Computed values

Within r2SCAN ΔSCF on r2SCAN+rVV10 geometries, a surface Ir atom (bonded to H and 9 Ir, and to Si of the adsorbate; 0.2 Å above the adsorbate-free surface's top heavy atom) beside reacted SiHCl3 (split into Cl2Si (on Ir), H (on Ir) and Cl (on Ir)) on adsorbate-free Ir(111) (surface coverage 0.98 nm⁻²) (remark: its lab check passed, but had no case like this; other products may be lower) is found to have an Ir 4f7/2 core-level binding energy relative to E<sub>F</sub> (calibrated against one experimental peak) of 60.80 eV, an Ir 4f7/2 binding energy shift relative to the substrate peak of -0.01 eV, an initial-state Ir 4f7/2 chemical shift referenced to the substrate signal of -0.31 eV and a final-state contribution to the Ir 4f7/2 core-level shift relative to the substrate peak of 0.30 eV. the gas-phase reaction SiBrI3 → SiBrI2 + I was studied in ωB97M(2)//PBE0-D3(BJ), where its ΔH<sub>rxn</sub> at 298 K equals 280.1 kJ mol⁻¹. Within HSE06 on r2SCAN geometries, an In atom (bonded to 5 O at 2.10 to 2.20 Å) in a-InGaZnO<sub>4</sub> (cooling rate 270 K/ps) (defect-free, melt-quenched sample 1) (remark: such values missed their lab check, which had only other elements; a learned potential made the glass) is found to have a QCC C_Q for In-115 of 248 MHz. Within r2SCAN on r2SCAN+rVV10 geometries, an O atom (in O2; bonded to O, and to C of the surface) of reacted O2 (turned into CH3O2 (with CH3 from the slab, on Si)) on α-cristobalite SiO<sub>2</sub>(101) with a surface Si–CH<sub>3</sub> density of 4.9 nm⁻² (surface coverage 0.61 nm⁻²) (remark: other products may be lower; less sure, as electrons probably drifted into a level that the hole pulls down) is found to have a QTAIM charge of O in the presence of the core hole, including the hole's charge of -0.33 e and a number of electrons gained by the adsorbate on core-hole formation from Bader analysis, which overestimates the charge transfer of 0.43. Within PBE0-D3(BJ)//ωB97X-D3(BJ), the gas-phase dissociative ionization e⁻ + MoCpMe → MoMe⁺ + Cp + 2 e⁻ (remark: not checked against measurements) is found to have a thermochemical reaction threshold ΔE(0 K) of 10.49 eV. Within rev-vdW-DF2, the reaction TiCpNCl3* → TiCpNCl2* + Cl* on N/Ti-terminated TiN(100) (remark: this method missed its lab check) is found to have an energy barrier for the surface reaction from the adsorbed initial state of 0.44 eV. a monolayer of NbOCl<sub>2</sub> isostructural with NbOI<sub>2</sub> (relaxed from an initially polar configuration at a biaxial strain of +4%) was studied in HSE06 on r2SCAN+rVV10 geometries (remark: not checked against measurements), where its valence band maximum relative to the vacuum above (at X) equals -6.558 eV and its CB edge position (Y point) vs. top vacuum level equals -4.492 eV. Within LAK on r2SCAN geometries, a Zn atom (bonded to 4 O at 1.94 to 2.08 Å) (the lower in coupling of 2 such) in a-In-Zn-O (cation ratio In:Zn = 1:3) (defect-free, melt-quenched sample 4) (remark: such values missed their lab check; a learned potential made the glass) is found to have a zinc-67 quadrupolar coupling C_Q of 20.2 MHz. Within B3LYP-D4/C-PCM with no outer waters, aqueous [Ag(SO4)(H2O)3]⁻ (distorted tetrahedral, singlet, ligand bound by 1 sulfuryl O; ligand, in any protonation state: sulfate) (remark: a structure keeps a stray imaginary mode) is found to have a r(O–H) for the most positive H of 0.971 Å, a zero-point energy of 232.6 kJ mol⁻¹ and a coordination number of Ag of 4. Ru at an Zr site in a-Ni<sub>50</sub>Zr<sub>50</sub> (average over sites) was studied in PBEsol on r2SCAN geometries (remark: not checked against measurements; a learned potential made the glass; only 1 site gave a value; sites were chosen for an easy hop of the host's atom), where its binding energy with an adjacent zirconium vacancy, positive when binding is favorable equals -0.20 eV and its activation barrier for a jump into an adjacent vacant Zr site equals 0.91 eV. Within r2SCAN+rVV10, Ni(111) slab, initially bare, with Cl surface coverage of 4.8 atoms per square nanometre (A = 0.62 nm² per surface cell) (remark: its electronic state is in doubt) is found to have an avg. Bader charge of Cl(ads) (fcc hollow, bound to 3 Ni) of -0.51 e and an average d(Cl–Ni) (added Cl at fcc site, bound to 3 Ni) of 2.305 Å. the aqueous equilibrium [TiF4(H2O)2] + F⁻ ⇌ [TiF5(H2O)]⁻ + H2O was studied in r2SCAN-D4/SMD//B3LYP-D4 with no outer waters (remark: the same calculation in ωB97M-V/SMD missed its lab check; the method's mean absolute error on like measurements is 8.8 log units), where its log10 of the stability constant at 25 °C equals 20.0. Within ωB97M-V//ωB97X-D3(BJ), gaseous Si(NMe2)(OMe) (name: (dimethylamido)(methoxo)silicon) is found to have an energy change on structural relaxation of the cation after vertical ionization of -0.55 eV. V_O–N complex near the a-SiO<sub>2</sub>/a-InGaZnO<sub>4</sub> interface, model 2 (0.5 Å deep in a-InGaZnO<sub>4</sub>, measured from interface 1) was studied in HISS (remark: one site in one model; includes a wider rearrangement of the stack; not checked against measurements), where its binding energy E<sub>b</sub> referenced to an isolated N atom, positive for a bound state, with the defect charge unchanged at +1 equals 2.69 eV, its binding energy E<sub>b</sub> referenced to an isolated N atom, positive for a bound state, with the defect charge unchanged at 0 equals 4.82 eV and its binding energy E<sub>b</sub> referenced to an isolated N atom, positive for a bound state, for the Fermi level at the conduction band minimum of amorphous InGaZnO<sub>4</sub> equals 5.84 eV. substitutional Cu at the Ni site 0.5 Å below the Ni/Si-terminated NiSi(111) surface (axes chosen so that b < a < c) was studied in rev-vdW-DF2, where its h_Cu above the clean-surface top atomic plane equals -0.44 Å, its off-center displacement of Cu equals 0.10 Å, its Cu–Si NN distance equals 2.37 Å, its Cu–Ni NN distance equals 2.58 Å, its Bader charge of the copper atom equals -0.15 e and its maximum relaxation distance of any host atom equals 0.22 Å. Within r2SCAN+rVV10//rev-vdW-DF2, adsorbed cyclo[CH(SiH)CHCHCHCH] on the Si-terminated NiSi<sub>2</sub>(111) surface (remark: the same calculation in rev-vdW-DF2 missed its lab check) is found to have an E<sub>form</sub> (ref. SiH<sub>4</sub>(g), CH<sub>4</sub>(g), H<sub>2</sub>(g)) of 5.42 eV. Within RPBE//rev-vdW-DF2, the reaction chd* → cyclo[CH2CHCHCHCHCH]* + H* on Si-terminated tetragonal WSi2(112) (chd: 1,3-cyclohexadiene) (remark: not checked against measurements) is found to have an energy of reaction with all species adsorbed separately of 0.09 eV. interstitial oxygen in amorphous indium gallium oxide (In:Ga = 1:1) (peroxide-type site, coordination in charge state 0: O_a (Ga 1.90 Å, In 2.18 Å, In 2.53 Å), O_b (In 2.13 Å, In 2.43 Å)) was studied in DFT-r2SCAN (remark: a learned potential made the glass; not checked against measurements, and a related check on crystals missed; a single hole may be bound too weakly; one site in one model), where its effective electron–electron correlation energy U equals -0.12 eV. an isolated pair of neutral Fe atoms (lowest electronic state found, relative to the separate atoms) was studied in scalar-relativistic LDA (remark: not checked against measurements), where its two-body interaction energy at 1.2 Å separation equals 12.72 eV, its two-body interaction energy at 1.3 Å separation equals 5.204 eV, its two-body interaction energy at 1.4 Å separation equals 1.201 eV, its two-body interaction energy at 1.5 Å separation equals -1.414 eV, its two-body interaction energy at 1.6 Å separation equals -2.712 eV and its two-body interaction energy at 1.8 Å separation equals -3.500 eV. substitutional S on the Si site at the Si-terminated CoSi<sub>2</sub>(111)/N-terminated WC-type TaN(0001) coincidence interface (0.86 nm² of interface per solute atom, surface cell ratio 7:12, relative rotation 10.9°, residual TaN strain -2.2% / -2.2%) was studied in DFT-PBEsol (remark: the same calculation in r2SCAN missed its lab check; an idealized interface, with no sites tried inside the TaN; a lower structure may exist; the clean interface may be only metastable; the conductor would break within itself first; the fracture surfaces are metastable), where its change in Griffith work of interfacial separation per solute atom (Rice-Wang, negative if embrittling), solute on the CoSi<sub>2</sub> fracture surface equals -1.33 eV. O vacancy with added N near the amorphous Al<sub>2</sub>O<sub>3</sub>/amorphous InGaZnO<sub>4</sub> interface (0.2 Å deep in a-InGaZnO<sub>4</sub>, measured from interface 1) was studied in DFT-HSE06 (remark: one site in one model; this method missed its lab check), where its isotropic N-14 hyperfine coupling constant of the atom with the largest spin density, charge state 0 equals 27.7 MHz. Within B2GP-PLYP-D3(BJ)//ωB97X-D3(BJ), the formation of the C<sub>2</sub>H<sub>4</sub>⁺/ZnCl<sub>2</sub>⁻ ion pair in electron collisions with free ZnCl<sub>2</sub>(C<sub>2</sub>H<sub>4</sub>) molecules (remark: not checked against measurements) is found to have a thermochemical reaction threshold ΔE(0 K) of 9.53 eV. Within r2SCAN+rVV10, the reaction PH2C(CH3)3(g) → PHC(CH3)3* + H* (dissociative adsorption; PHC(CH3)3 goes to the Ga atom and H to the As atom) at a threefold atom at the trench's edge and the dimer atom that it bears (bare Ga and bare As) on clean β2(2×4)-reconstructed GaAs(001) (lateral cell area of 2.55 nm²) is found to have a d(P–Ga) at the TS (bond formed) of 2.36 Å, a d(H–As) at the TS (bond formed) of 1.77 Å, a transition-state interatomic distance of the P–H bond broken in the reaction of 1.79 Å and a lower limit of the transition-state imaginary frequency of 728 1/cm. Within rev-vdW-DF2, dissociation of adsorbed AlH<sub>2</sub>(N(CH<sub>3</sub>)<sub>2</sub>) into adsorbed AlH<sub>2</sub> and adsorbed N(CH<sub>3</sub>)<sub>2</sub> on Al/Ni-terminated NiAl(110) (remark: this method puts whole depositions too far uphill) is found to have an energy of reaction with all species adsorbed separately of 0.86 eV.